{"formula": "monoclinic Ga2O3", "case": "selenium dopant on an oxygen site (SeO), O site with 4 Ga ligands, mean bond length 2.01 Å, net spin moment 0 μB when the charge is +4 and 1 μB when it is +3, metastable geometry at charge +3", "xc": "r2SCAN meta-GGA", "remark": "it has rearranged away from the named sites; one charge is never the lowest (negative U); an unsure charge correction; such values missed their lab check", "reorganisation energy λ for q = +4, starting at the q = +3 equilibrium geometry [eV]": 1.76, "Huang–Rhys factor in charge state +4, starting from the geometry of charge state +3": 49, "effective phonon energy ħΩ in charge state +4, along the +4/+3 configuration coordinate [meV]": 32, "effective phonon energy ħΩ in charge state +3, along the +4/+3 configuration coordinate [meV]": 36}
{"formula": "α-Al2O3", "case": "oxygen monovacancy paired with an oxygen monovacancy (VO–VO), total magnetic moment 1 μB for q = +1 and 0 μB for q = 0", "xc": "DD-r2SCAN", "remark": "such values missed their lab check", "reorganisation energy λ for q = +1, starting at the q = 0 equilibrium geometry [eV]": 1.24, "Huang–Rhys factor in charge state +1, starting from the geometry of charge state 0": 19, "effective phonon energy ħΩ in charge state +1, along the +1/0 configuration coordinate [meV]": 54, "reorganisation energy λ for q = 0, starting at the q = +1 equilibrium geometry [eV]": 1.19, "Huang–Rhys factor in charge state 0, starting from the geometry of charge state +1": 19, "effective phonon energy ħΩ in charge state 0, along the +1/0 configuration coordinate [meV]": 53}